Q: What does r2SCAN, without spin-orbit coupling, averaged at 300 K, over all directions give for AgNa₁₅Rb₈Sb₈Se₃₂ (space group I4̄)?
A: The avg. m_h* is 6.21 m_e.

Task: estimate the r2SCAN+U+rVV10, without spin-orbit coupling, averaged at 300 K, over all directions result for CrNdO₃ (space group Pnma).
Answer: avg. m_h* 3.97 m_e

Task: estimate the r2SCAN+rVV10, without spin-orbit coupling, averaged at 300 K, over all directions result for SnZnAsP (space group I2₁2₁2₁).
Answer: avg. m_h* 0.37 m_e

Q: What does r2SCAN, averaged at 300 K, over all directions give for Bi₂Te₄O₁₁ (space group P2₁/c)?
A: The avg. m_h* is 5.88 m_e.

When GaN (P63mc) is measured, the hole mass is 0.6 m_e (density-of-states).
Q: What does r2SCAN+rVV10, averaged at 300 K give for GaN?
A: The avg. m_h* is 1.50 m_e.

Task: estimate the r2SCAN+rVV10, without spin-orbit coupling, averaged at 300 K, over all directions result for MoCa₃O₆ (space group R3̄).
Answer: avg. m_h* 5.15 m_e

Task: estimate the r2SCAN+rVV10, averaged at 300 K result for Zn₄MgO₅ (space group P3m1).
Answer: avg. m_h* 2.17 m_e

Task: estimate the r2SCAN, without spin-orbit coupling, averaged at 300 K, over all directions result for GaScO₃ (space group C2/m).
Answer: avg. m_h* 3.09 m_e

Task: estimate the r2SCAN+rVV10, averaged at 300 K result for thortveitite (Sc₂Si₂O₇) (space group C2/m).
Answer: avg. m_h* 3.72 m_e

Task: estimate the r2SCAN+rVV10, without spin-orbit coupling, averaged at 300 K, over all directions result for MgO.
Answer: avg. m_h* 2.22 m_e

Q: What does r2SCAN+rVV10, averaged at 300 K give for Ca2PbSi3O9 (space group P-1)?
A: The avg. m_h* is 5.81 m_e.

Q: What does r2SCAN+rVV10, averaged at 300 K give for HfZnF₆ (space group R3̄)?
A: The avg. m_h* is 3.36 m_e.

Q: What does r2SCAN+rVV10, averaged at 300 K give for GaInO₃ II?
A: The avg. m_h* is 2.60 m_e.

Q: What does r2SCAN+rVV10, averaged at 300 K give for zircon VScO₄?
A: The avg. m_h* is 3.55 m_e.

Q: What does r2SCAN+rVV10, without spin-orbit coupling, averaged at 300 K, over all directions give for ZnCdSe₂ (space group P4̄m2)?
A: The avg. m_h* is 0.62 m_e.

Q: What does r2SCAN, averaged at 300 K, over all directions give for Mg₂SrN₂ (space group P3̄m1)?
A: The avg. m_h* is 1.28 m_e.

Task: estimate the r2SCAN+rVV10, without spin-orbit coupling, averaged at 300 K, over all directions result for TlNaS₃ (space group Cmc2₁).
Answer: avg. m_h* 1.30 m_e

Task: estimate the r2SCAN, averaged at 300 K, over all directions result for CuCd2InS4 (space group I-42m).
Answer: avg. m_h* 1.25 m_e

Task: estimate the r2SCAN+rVV10, averaged at 300 K result for BeZn₂O₃ (space group Cmc2₁).
Answer: avg. m_h* 1.72 m_e

In experiments on In2CdS4 (Fd-3m), the hole mass is 0.3 m_e.
Q: What does r2SCAN+rVV10, averaged at 300 K give for In₂CdS₄ (space group Fd3̄m)?
A: The avg. m_h* is 1.44 m_e.

Q: What does r2SCAN+rVV10, without spin-orbit coupling, averaged at 300 K, over all directions give for RhSc₃O₆ (space group R3̄)?
A: The avg. m_h* is 3.58 m_e.

Q: What does r2SCAN+rVV10, without spin-orbit coupling, averaged at 300 K, over all directions give for zinc-blende MgSe (space group F4̄3m)?
A: The avg. m_h* is 1.29 m_e.

Task: estimate the r2SCAN+rVV10, without spin-orbit coupling, averaged at 300 K, over all directions result for PtCu₂Y₂Sr₂BaO₁₀ (space group Cm).
Answer: avg. m_h* 5.83 m_e

Task: estimate the r2SCAN+rVV10, averaged at 300 K result for ZnCd₄Te₅ (space group R3m).
Answer: avg. m_h* 0.64 m_e